Compound; Space group; Case; Method; Remark; Average lateral strain [%]
BaNb₂O₈Ti; P-3m1; under uniaxial strain of -3% in the [11-20] direction; r2SCAN; -; 1.037
O₂PbV; R-3m; under uniaxial strain of +3% in the [1-100] direction; PBEsol; -; -1.278
SrPdH6; R-3m; -0.75% uniaxial strain along [0001]; r2SCAN; -; 0.162
Mg₂Pd₃Sc; P4/mmm; under uniaxial strain of +1.5% in the [110] direction; r2SCAN; -; -0.462
MgCN2; R-3m; +2% uniaxial strain along [0001]; r2SCAN; -; -0.536
AgCl₄Cs₅; I4/mmm; under uniaxial strain of +1.6% in the [001] direction; HSE06; -; -0.229
ordered Mg₀.₅Zn₀.₅Te; P-4m2; under uniaxial strain of -2.4% in the [001] direction; r2SCAN; -; 0.913
ordered Cs₀.₅K₀.₅Br₀.₅I₀.₅; R3m; under uniaxial strain of -1% in the [0001] direction; r2SCAN; -; 0.393
1T-S₂V; -; under uniaxial strain of -1.2% in the [11-20] direction; r2SCAN+D3(BJ); -; 0.246
tetragonal Cu₂HgI₄; -; under uniaxial strain of +1.5% in the [001] direction; HSE06; -; -0.457
Pb₃SSnTe₃; R3m; under uniaxial strain of +1% in the [0001] direction; HSE06; -; -0.247
hcp Al; P6₃/mmc; under uniaxial strain of -1.6% in the [0001] direction; r2SCAN; -; 0.361
α-N₂SZr₂; -; under uniaxial strain of -2.4% in the [0001] direction; r2SCAN; -; 0.597
ordered PtS₀.₅Se₀.₅; P-4m2; under uniaxial strain of -1% in the [110] direction; HSE06; -; 0.419
LaPRh; I4₁md; under uniaxial strain of -0.8% in the [110] direction; r2SCAN; -; 0.259
tetragonal LaO₄V; -; under uniaxial strain of +3% in the [001] direction; PBEsol; -; -0.970
BeS₂Zn; P3m1; under uniaxial strain of -2% in the [1-100] direction; r2SCAN; -; 0.507
Ti4S5Te3; P3m1; +2.4% uniaxial strain along [11-20]; r2SCAN+D3(BJ); -; -0.562
Eu2O2Se; P-3m1; -1% uniaxial strain along [11-20]; PBEsol; -; 0.343
BiF₆HgLi; P3; under uniaxial strain of +0.5% in the [0001] direction; r2SCAN; -; -0.208
Ba₂BiO₆Os; R-3; under uniaxial strain of -0.75% in the [1-100] direction; HSE06; "not the ground state; doubtful: the cells may differ in a second way, such as a distortion that only some of them made, so their differences needn't come from the stated change"; 0.450
MoTa₂W₄; R-3m; under uniaxial strain of +0.8% in the [0001] direction; r2SCAN; -; -0.265
Sc3Te2Se; P-3m1; -1.5% uniaxial strain along [0001]; r2SCAN; -; 0.557
ordered ZnS₀.₂₅Se₀.₅Te₀.₂₅; I-42m; under uniaxial strain of -1% in the [001] direction; r2SCAN; -; 0.371
wurtzite GaP; P63mc; +0.8% uniaxial strain along [11-20]; r2SCAN; -; -0.170
ordered Mg₀.₅Cd₀.₂₅Zn₀.₂₅O; R3m; under uniaxial strain of +3% in the [0001] direction; PBEsol; -; -0.739
S₂Sn; R-3m; under uniaxial strain of +1.5% in the [1-100] direction; r2SCAN+D3(BJ); -; -0.395
LiBeP; P4/nmm; +0.75% uniaxial strain along [001]; PBEsol; -; -0.095
chalcopyrite-type P₂SnZn; -; under uniaxial strain of -3% in the [110] direction; r2SCAN; -; 0.708
ordered Sn₀.₃Si₀.₇; I-4m2; under uniaxial strain of -3% in the [110] direction; r2SCAN; -; 0.917
NNbO₂Sr; I4cm; under uniaxial strain of -0.5% in the [110] direction; HSE06; -; 0.170
MgSc2Pd3; P4/mmm; +1.2% uniaxial strain along [110]; r2SCAN; -; -0.375